DFT results

* amorphous InGaZnO<sub>4</sub> quenched at 270 K/ps, O atom (bonded to 2 Ga and 1 Zn; 3.72 Å from the defect) at interstitial H (charge -1; as H on metal; nearest metals Zn at 1.6 Å, Zn at 1.8 Å, In at 2.7 Å, Zn at 3.2 Å and Zn at 3.6 Å): LAK on r²SCAN geometries (remark: such values missed their lab check; a learned potential made the glass; the structure isn't a minimum in HSE06; usually not the lowest form at this charge) C_Q(¹⁷O) 4.73 MHz